DFT results

At the r2SCAN+D3(BJ) level, a two-dimensional (2D) nanosheet of GaSeF in Pnnm (number of layers: 1) shows an enthalpy of formation of -1.5 eV atom⁻¹. According to MACE-MPA-0 (machine-learned potential), Mn₄CoPd₂Ni in I4/mmm has an enthalpy of formation of -0.1 eV atom⁻¹.